DFT results

## orthorhombic Cs2SICl3Br2 in Fmm2
PET-MAD-S 1.6 (machine-learned potential) results
volume: 34 Å3/atom